DFT results

transition-state theory on HSE06-D3(BJ)//r²SCAN+rVV10 predicts that the reaction Si-H* + MoOCl4 → Si-Cl* + MoHOCl3 on Si(100)-(2×1), with one H on each dimer atom (1.18 nm² cell, gas at 10 Pa) (remark: r2SCAN+rVV10 missed its lab check on sticking probabilities; an electron probably moves on adsorption; its electronic state is in doubt) has an Arrhenius Ea of the reaction from the adsorbed state at 250 °C of 0.72 eV and a log10 k_fwd (k_fwd in s⁻¹, adsorbed reactant) at 250 °C of 5.3.
transition-state theory on optB88-vdW//r²SCAN+rVV10 gives the reaction Mo(MeCp)(CO)2(NO) → O* + C8H7MoNO2* (Mo(MeCp)(CO)2(NO) = dicarbonyl(methylcyclopentadienyl)(nitrosyl)molybdenum) at a full inhibitor layer of aniline (bound by aniline → C6H6N* + ½ H2; 4.5 per nm²), less one molecule per cell, on clean TiN(100) (1.78 nm² cell, gas at 10 Pa) (remark: not checked against measurements; from a constrained structure, not a true saddle; its electronic state is in doubt; the top may be a constrained point on the way into the layer; with estimated vibrations) an Arrhenius Ea of the reaction from the adsorbed state at 250 °C of 0.60 eV and a log10 k_fwd (k_fwd in s⁻¹, adsorbed reactant) at 250 °C of 6.3.
transition-state theory on r²SCAN+rVV10 predicts that the reaction Ru(acac)(CO)2* + H2 → RuH(CO)2* + Hacac on amorphous Al2O3 with 7.2 OH per nm², carrying the product of O-H* + Ru(acac)2(CO)2 → O-Ru(acac)(CO)2* + Hacac (2.22 nm² cell, gas at 10 Pa) (remark: not checked against measurements; one patch of a glass that a learned potential made; the slab has a lower form) has an Arrhenius Ea of the reaction from the adsorbed state at 250 °C of 0.93 eV, a lg(A/s⁻¹) for the forward reaction of the adsorbed reactant, T = 250 °C of 12.8, a log10 k_fwd (k_fwd in s⁻¹, adsorbed reactant) at 250 °C of 3.9, a base-10 logarithm of the reverse rate coefficient in s⁻¹ at 250 °C of 6.1, an Ea for desorption of the gaseous product (Arrhenius, 250 °C) of 0.88 eV and a log10 of the product desorption prefactor in s⁻¹ (250 °C) of 18.5.
transition-state theory on ωB97M-V//r²SCAN+rVV10 predicts that the reaction O-H* + MoCp2H2 → O-MoH(C5H5)2* + H2 (MoCp2H2 = bis(cyclopentadienyl)dihydridomolybdenum) on amorphous HfO2 with 6.7 OH per nm² (1.19 nm² cell, gas at 10 Pa) (remark: r2SCAN+rVV10 missed its lab check on sticking probabilities; one patch of a glass that a learned potential made; with estimated vibrations) has an Arrhenius Ea of the reaction from the adsorbed state at 250 °C of 2.34 eV, a log10 k_fwd (k_fwd in s⁻¹, adsorbed reactant) at 250 °C of -9.0, a base-10 logarithm of the reverse rate coefficient in s⁻¹ at 250 °C of 2.7 and a decadic logarithm of the reaction probability per incident molecule at 250 °C of -12.8.